{"compound": "baddeleyite-type HfO2", "system": "Ir interstitial, charge +2, spin 1/2, about Ci symmetry, nucleus: O with 3 Hf at 2.04 to 2.12 Å, 4.99 Å from the atom with the most spin, mean of 2 alike", "method": "HSE06 hybrid DFT", "principal component of A(¹⁷O) with the smallest absolute value [MHz]": -0.51, "¹⁷O A-tensor eigenvalue of intermediate magnitude [MHz]": -0.53, "¹⁷O principal hyperfine coupling constant (largest in magnitude) [MHz]": -2.57, "core-polarisation term of the isotropic ¹⁷O HFCC [MHz]": 0.45}
{"compound": "baddeleyite (O2Zr)", "system": "Hf on the Zr site paired with La on the Zr site, charge 0, spin 1/2, about C1 symmetry, nucleus: O with 3 Zr at 2.06 to 2.16 Å, 4.96 Å from the atom with the most spin", "method": "HSE06 hybrid DFT", "remark": "a lower, rearranged state exists", "principal component of A(¹⁷O) with the smallest absolute value [MHz]": 0.39, "¹⁷O A-tensor eigenvalue of intermediate magnitude [MHz]": 0.50, "¹⁷O principal hyperfine coupling constant (largest in magnitude) [MHz]": -6.84, "core-polarisation term of the isotropic ¹⁷O HFCC [MHz]": 1.91}
{"compound": "MgO", "space_group": "Fm-3m", "system": "Ti on Mg's site next to a vacancy of O, charge 0, spin 1, about C4v symmetry, nucleus: O with 6 Mg at 2.09 to 2.12 Å, 3.59 Å from the atom with the most spin, mean of 4 alike", "method": "HSE06 hybrid DFT", "principal component of A(¹⁷O) with the smallest absolute value [MHz]": -1.74, "¹⁷O A-tensor eigenvalue of intermediate magnitude [MHz]": -1.79, "¹⁷O principal hyperfine coupling constant (largest in magnitude) [MHz]": -3.93, "core-polarisation term of the isotropic ¹⁷O HFCC [MHz]": 0.36}